In3Ga3P5Bi (space group Cm, no. 8) by HSE → formation enthalpy -0.29 eV/atom
Cs3Rb3Au2Br4 (space group C2/m) by MS2 (remark: doubtful: it includes the strain energy of another functional's geometry) → formation enthalpy -1.29 eV/atom
LaHF2 (space group R3m, no. 160) by rVV10 → formation enthalpy -2.98 eV/atom
Pd2AuZn3 (space group P4/mmm, no. 123) by optB88-vdW → formation enthalpy -0.52 eV/atom
BaSr2Zn (space group P4/mmm, no. 123) by r²SCAN → formation enthalpy -0.07 eV/atom
HfVW (space group P3m1, no. 156) by RPA@r2SCAN → formation enthalpy 0.12 eV/atom
HfVZn (space group P4/nmm, no. 129) by WC (remark: doubtful: it includes the strain energy of another functional's geometry) → formation enthalpy -0.02 eV/atom
CaPdO3 (space group Cmcm, no. 63) by GGA-PBEsol → formation enthalpy -1.62 eV/atom
IrAl7 (space group Cmmm, no. 65) by PET-OMAD-S (machine-learned potential) → formation enthalpy -0.20 eV/atom
MgBiSbF12 (space group P1, no. 1) by vdW-DF2 → formation enthalpy -2.49 eV/atom
In3AlAs2Sb2 (space group P3m1) by r²SCAN → formation enthalpy -0.29 eV/atom
CoNi3 (space group R-3m, no. 166) by HSE → formation enthalpy -0.04 eV/atom
Ba5Se4Te (space group I4/m) by r2SCAN+rVV10 → formation enthalpy -2.32 eV/atom
BeCdGe2Bi4 (space group I-4) by HSE → formation enthalpy 0.19 eV/atom
WMoVCrC2 (space group P4mm, no. 99) by HSE → formation enthalpy 0.07 eV/atom
Ca4YScS6 (space group C2/m, no. 12) by LDA (remark: doubtful: it includes the strain energy of another functional's geometry) → formation enthalpy -2.26 eV/atom
ordered Cd0.25Zn0.75O (space group P-4m2, no. 115) by GGA-PBEsol → formation enthalpy -1.33 eV/atom
LaScMo10 (space group I4/mmm, no. 139) by SOGGA → formation enthalpy 0.16 eV/atom
SrYAgSe3 (space group Cmcm, no. 63) by r2SCAN+rVV10 → formation enthalpy -1.76 eV/atom
ordered AlClI0.5Br1.5 (space group P1, no. 1) by rVV10 → formation enthalpy -1.40 eV/atom
ordered In0.25Ga0.5Al0.25Sb (space group I-42m, no. 121) by rVV10 → formation enthalpy -0.13 eV/atom
Hf2Nb2CN3 (space group P4/mmm) by LDA (remark: doubtful: it includes the strain energy of another functional's geometry) → formation enthalpy -1.63 eV/atom
Hf2AlN MAX phase (space group P63/mmc, no. 194) by r²SCAN → formation enthalpy -1.17 eV/atom
Ti2MoAl (space group Fm-3m, no. 225) by LDA → formation enthalpy -0.32 eV/atom